formula & space group & case & theory & remark & result & measured \\
\hline
tetragonal GaRh$_2$V & P4/mmm, #123 & - & DFT-PBEsol & - & softest optical mode frequency at q = 0 (negative if unstable) 116.2 1/cm & - \\
monoclinic BiO$_3$Sr & C2/c, #15 & - & DFT-HSE06 & - & calculated maximum gap around the Fermi energy 1.400 eV; calculated HOMO-LUMO energy gap ΔE$_{HL}$ 1.400 eV & - \\
orthorhombic Au$_2$PRbSe$_4$(010) & I222, #23 & film 16.0 angstroms in thickness & DFT (LDA) & - & ionization energy 5.47 eV & - \\
monoclinic Al$_2$O$_4$Sr & C2, #5 & - & SevenNet-0+D3(BJ) (machine-learned potential) & - & bulk elastic modulus 77 GPa & - \\
ZrTi2V6Mn3 & Immm & - & DFT-r2SCAN & - & polycrystalline shear wave velocity 2.623 km s⁻¹; Debye temperature from elastic wave velocities 368.9 K & - \\
ZnV2O4 & I41/amd & Na substituting for V, 1 in 8 & HSE12 & not the ground state & D(E) averaged from about 0.4 eV below to about 0.4 eV above E$_F$ 0.000 states/eV per atom; cell spin magnetic moment 12 Bohr magnetons; highest spin moment of any atom 1.638 Bohr magnetons & - \\
U3O8 & P-62m & (10-10) surface, 5.9 Å film & HISS & - & net magnetic moment μ 0.18 Bohr magnetons per atom & - \\
hexagonal As$_3$Rh$_6$SbSr & P$\bar{6}$m2, #187 & neutral point defect Sr$_\text{i}$, 33-atom supercell & DFT-HSE06 & - & D(E) averaged from about 0.4 eV below to about 0.4 eV above E$_F$ 0.352 states/eV per atom & - \\
1T-SiTe$_2$ & - & - & HSE06+D3(BJ) & - & D(E) averaged from about 0.4 eV below to about 0.4 eV above E$_F$ 0.290 states/eV per atom & - \\
AlCaCu$_2$ & - & thin film exposing the (11$\bar{2}$0) face, ~10 Å thick, outermost Al replaced by Sn & HSEsol & - & D(E) averaged from about 0.2 eV below to about 0.2 eV above E$_F$ 0.284 states/eV per atom & - \\
monoclinic Ge$_4$Se$_2$Sn$_3$Te$_5$ & Cm, #8 & - & DFT-HSE06 & - & formation energy -0.17 eV atom⁻¹ & - \\
hexagonal CaGa$_3$Zn$_2$ & P6/mmm, #191 & point defect Au$_\text{Zn}$, 1-in-12 replacement & DFT-PBEsol & - & energy of substitution -0.70 eV & - \\
Hg3Zn2Te5 & I-4m2 & - & MACE-MPA-0 (machine-learned potential) & without LO-TO splitting & top zone-centre optical mode 161 1/cm & - \\
rhombohedral MgScSe$_2$ & R3m, #160 & point defect Cl$_\text{Se}$ (site 1 of 2), 1-in-14 replacement & r2SCAN+SOC & doubtful: it includes the strain energy of another functional's geometry & energy of substitution 0.53 eV & - \\
orthorhombic Mg$_3$PdPt & Cmcm, #63 & - & DFT-r2SCAN & - & formation energy -0.69 eV atom⁻¹ & - \\
arsenopyrite-type AsFeSe(010) & - & film 11.6 angstroms in thickness & HISS & - & calculated smallest direct gap 1.341 eV & bulk AsFeSe (arsenopyrite type, P21/c): band gap 0.6 eV (ceramic, thermal gap, from data at 600-900 K, resistivity versus temperature) \\
rhombohedral CaI$_2$ & R$\bar{3}$m, #166 & point defect Te$_\text{I}$, 1-in-24 replacement & DFT (LDA) & doubtful: differences from other cells or methods may come from unequal k-meshes, smearings or other settings & highest spin moment of any atom 0.772 Bohr magnetons & - \\
trigonal LaPdTl & P31m, #157 & neutral point defect La$_\text{Pd}$ (9-fold site), 27-atom supercell & DFT-HSE06 & - & D(E) averaged from about 0.4 eV below to about 0.4 eV above E$_F$ 0.545 states/eV per atom & - \\
tetragonal Au$_3$MnPd$_{12}$ & P4/mmm, #123 & point defect Zn$_\text{Pd}$ (site 5 of 5), 1-in-24 replacement & r2SCAN+rVV10 & doubtful & cell spin magnetic moment 11.4 Bohr magnetons & - \\
rhombohedral AsCsPb(010) & R3m, #160 & film 19.6 angstroms in thickness & DFT-r2SCAN & - & conduction band minimum below the vacuum level 2.29 eV & - \\
wolframite InTaO4 & P2/c & C substituting for O (next to 1 In and 2 Ta), 1 in 16 & DFT-PBEsol & - & energy of substitution 8.43 eV & - \\
TaCuAl6 & P4/mmm & - & DFT-r2SCAN & - & lattice parameter a 3.882 Å; c-axis length 8.079 Å & - \\
orthorhombic GeO$_8$Ti$_2$Zr(100) & Cmm2, #35 & film 9.7 angstroms in thickness & DFT (LDA) & - & conduction band minimum below the vacuum level 6.56 eV & - \\
tetragonal Ge$_2$Si$_3$ & I$\bar{4}$m2, #119 & point defect Sn$_\text{Si}$ (site 2 of 3), 1-in-18 replacement & DD-r2SCANH & - & calculated maximum gap around the Fermi energy 0.943 eV; calculated HOMO-LUMO energy gap ΔE$_{HL}$ 0.943 eV & - \\